{"formula": "CaMgAl3", "sg": "I-4m2", "xc": "r²SCAN", "nearest neighbours (Al–Al) [Å]": 2.55, "nearest neighbours (Mg–Al) [Å]": 2.74, "nearest neighbours (Ca–Al) [Å]": 3.33}
{"formula": "Mg₂PdSn₂", "sg": "C2/m", "case": "119Sn Mössbauer spectrum", "xc": "r²SCAN", "mean isomer shift against CaSnO3 or SnO2 [mm/s]": 1.91}